Crystal & Space group & Case & Theory & Remark & Result \\
\hline
lithium thallium iodide (Li$_{2}$TlI$_{3}$) & P-4m2, #115 & - & LDA & - & atomic volume 31.8 A^3/atom \\
intermetallic LuCuGa & P6$_{3}$/mmc, #194 & - & HSE06 & - & atomic volume 18.5 A^3/atom \\
rubidium silver chloride (RbAg$_{2}$Cl$_{3}$) & Immm, #71 & - & SCAN & - & calculated min. direct gap 2.590 eV \\
intermetallic Ta$_{3}$NbW$_{2}$Mo$_{2}$ & Pmm2, #25 & - & PBEsol & - & Debye temperature (elastic) 312.4 K \\
CuInSiS$_{4}$ & I-4, #82 & -1% biaxial strain in the (001) plane & vdW-DF-cx & - & atomic volume 21.3 A^3/atom \\
CrSi$_{2}$ (chromium disilicide) & Fddd, #70 & +3% biaxial strain in the (001) plane, other dimensions held & HSE06 & - & minimum optical phonon frequency ω$_{min}$ at the Γ point (imaginary modes negative) 174.6 1/cm \\
Pt5CdP & P4/mmm & - & PBEsol & - & intrinsic resistivity at 300 K 15.3 micro-ohm cm \\
Au$_{2}$Ge$_{2}$BiSb & Pm, #6 & -1% uniaxial strain along [001] & HSE06 & doubtful: it relaxed to a cell whose proportions differ from the given one's by over 8% & calculated energy gap 0.00 eV \\